| compound | space group | case | functional | result |
|---|---|---|---|---|
| MgMoRh2 | P4/mmm | - | PBEsol+DMFT | largest local d moment surviving at long times in the paramagnet 0.093 μB; instantaneous d-shell moment (maximum over sites) 1.786 μB; quasi-particle mass in units of the bare band mass 1.130 |
| chromium tetraboride (CrB₄) | Immm | under biaxial strain of -1.6% in the (001) plane | PBEsol+DMFT | largest local d moment surviving at long times in the paramagnet 0.055 μB; instantaneous d-shell moment (maximum over sites) 1.769 μB; quasi-particle mass in units of the bare band mass 1.103 |
| vanadium cobalt silicide V₂CoSi₂ | Immm | - | PBEsol+DMFT | largest local d moment surviving at long times in the paramagnet 0.227 μB; instantaneous d-shell moment (maximum over sites) 1.902 μB; quasi-particle mass in units of the bare band mass 1.338 |
| FeZnSn2O6 | R3 | - | PBEsol+DMFT | largest local d moment surviving at long times in the paramagnet 3.846 μB; instantaneous d-shell moment (maximum over sites) 3.868 μB |
| ordered Zr₀.₅Ti₀.₅N | Pmmn | - | PBEsol+DMFT | largest local d moment surviving at long times in the paramagnet 0.097 μB; instantaneous d-shell moment (maximum over sites) 1.428 μB; quasi-particle mass in units of the bare band mass 1.139 |
| NiSi2 | Fm-3m | - | PBEsol+DMFT | largest local d moment surviving at long times in the paramagnet 0.022 μB; instantaneous d-shell moment (maximum over sites) 0.971 μB; quasi-particle mass in units of the bare band mass 1.062 |
| ZrNbCO | P4/mmm | - | PBEsol+DMFT | largest local d moment surviving at long times in the paramagnet 0.120 μB; instantaneous d-shell moment (maximum over sites) 1.636 μB; quasi-particle mass in units of the bare band mass 1.054 |
| ordered Ta₀.₂₅Nb₀.₇₅As | C2 | - | PBEsol+DMFT | largest local d moment surviving at long times in the paramagnet 0.046 μB; instantaneous d-shell moment (maximum over sites) 1.729 μB; quasi-particle mass in units of the bare band mass 1.072 |